We ran rSCAN on Sr2TiSnO6 (P4/mcc) (remark: doubtful: it includes the strain energy of another functional's geometry) and found that its energy relative to the I4/m ordering is 6.382 meV per atom.